Calculated properties

r2SCAN+rVV10 gives C14H14PtO16 in P-1 an E_f of -0.74 eV/atom.

HSE06 gives Nb4Ir3Rh in Pmmm an E_f of -0.63 eV/atom.

vdW-DF gives tetragonal Ba2Ca2AsBiS in I4mm (remark: doubtful: it includes the strain energy of another functional's geometry) an E_f of -1.52 eV/atom.

r2SCAN gives rhombohedral Hf2MnNi3 in R-3m an E_f of -0.42 eV/atom.

HSE06 gives tetragonal Ba2Al2O5 in P4/mmm an E_f of -2.89 eV/atom.

AM05 gives Sn2Ge3C in Cm (remark: doubtful: it includes the strain energy of another functional's geometry) an E_f of 0.38 eV/atom.

RPA@PBEsol predicts that CrSi in Pm-3m (remark: doubtful: it includes the strain energy of another functional's geometry) has an E_f of 0.02 eV/atom. In the lab, CrSi (P213) shows a formation enthalpy of -15 kcal/mol (298 K).

SevenNet-0 (machine-learned potential) predicts that tetragonal ordered Sr0.5Ca0.5RuO3 in P4/mmm has an E_f of -1.73 eV/atom.